Computed values

Crystal & Case & Method & Remark & Result \\
\hline
unsupported (001) nanosheet comprising 2 cationic layers of orthorhombic Pca21-HfO$_2$ & c as polar axis, positive polar surface functionalized with OH⁻ and negative one with H⁺, areal density 1 per 26 Å² each & HSE06 on r2SCAN+rVV10 geometries & not checked against measurements; sensitive to the arrangement of H; the k-mesh can miss a band edge & ionisation energy (polarization's positive face) 7.44 eV; ionisation energy (polarization's negative face) 7.14 eV; electron affinity (polarization's positive face) 2.38 eV; electron affinity (polarization's negative face) 2.08 eV; calculated band gap (counting any surface states) 5.06 eV \\
freestanding AlN thin film with (100) surfaces and 9 cation layers derived from the Fm-3m rocksalt structure & without adsorbed species & one-shot HSE06 on r2SCAN+rVV10 orbitals and geometries & not checked against measurements; the k-mesh can miss a band edge & ionisation energy (mean of both faces) 5.47 eV; electron affinity (mean of both faces) 1.05 eV; calculated band gap (counting any surface states) 4.42 eV \\
freestanding (100)-oriented tetragonal ZrO$_2$ (P42/nmc) thin film with a thickness of 8 cation layers & indexing cell 3.6 Å × 3.6 Å × 5.2 Å, NH$_3$ uptake of 1 per 37 Å² per side & r2SCAN+rVV10 & not checked against measurements; it may have no barrier to the lower form; sensitive to the arrangement of H; only metastable; the k-mesh can miss a band edge & ionisation energy (face with the higher vacuum level) 6.13 eV; ionisation energy (face with the lower vacuum level) 5.18 eV; electron affinity (face with the higher vacuum level) 2.68 eV; electron affinity (face with the lower vacuum level) 1.74 eV; calculated band gap (counting any surface states) 3.44 eV \\
a free-standing (001) film of 10 cation layers cut from brookite (Pbca) TiO2 & indexed on a 9.2 × 5.4 × 5.1 Å cell, bare & one-shot HSE06 on r2SCAN+rVV10 orbitals and geometries & this method missed its lab check; the k-mesh can miss a band edge & ionisation energy (from the bulk band edge, mean of both faces) 8.17 eV \\
substrate-free GeO$_2$ film (tetragonal rutile, P42/mnm) with (001) orientation and 6 layers of cations & without adsorbed species & r2SCAN+rVV10 & not checked against measurements; the k-mesh can miss a band edge & ionisation energy (mean of both faces) 7.35 eV; electron affinity (mean of both faces) 6.02 eV; calculated band gap (counting any surface states) 1.33 eV \\
a free-standing (001) film of 5 cation layers cut from tetragonal (P42/nmc) Hf0.5Zr0.5O2 & indexed on a 3.6 × 3.6 × 5.2 Å cell, Hf and Zr in alternate planes, bare & HSE06 on r2SCAN+rVV10 geometries & this method missed its lab check; the k-mesh can miss a band edge & ionisation energy (from the bulk band edge, mean of both faces) 8.91 eV \\
a free-standing (10-10) film of 6 cation layers cut from wurtzite (P63mc) GaN & 2×1 cell, with 1 H2O taken up on each face per 33 Å² cell & one-shot HSE06 on r2SCAN+rVV10 orbitals and geometries & not checked against measurements; sensitive to the arrangement of H; the k-mesh can miss a band edge & ionisation energy (mean of both faces) 5.10 eV; electron affinity (mean of both faces) 2.16 eV; calculated band gap (counting any surface states) 2.94 eV \\
a free-standing (110) film of 8 cation layers cut from cubic (fluorite, Fm-3m) CeO2 & with 6 H2O taken up on each face per 42 Å² cell & r2SCAN+rVV10 & the same calculation in HSE06 missed its lab check; some molecules are loosely bound and turn easily; sensitive to the arrangement of H; the k-mesh can miss a band edge & ionisation energy (from the bulk band edge, mean of both faces) 7.04 eV \\
unsupported (100) nanosheet comprising 6 cationic layers of orthorhombic Pca21-Hf$_{0.5}$Zr$_{0.5}$O$_2$ & polar axis c, Hf and Zr in alternate planes, 1×2 cell, bare, doped with 1 Ti for Hf per 51 Å² cell, dopants in the outermost cation layer at the face with the lower vacuum level before doping & r2SCAN+rVV10 & not checked against measurements; the k-mesh can miss a band edge & ionisation energy (face with the higher vacuum level before doping) 7.59 eV; ionisation energy (face with the lower vacuum level before doping) 8.24 eV; electron affinity (face with the higher vacuum level before doping) 3.59 eV; electron affinity (face with the lower vacuum level before doping) 4.24 eV; calculated band gap (counting any surface states) 3.99 eV \\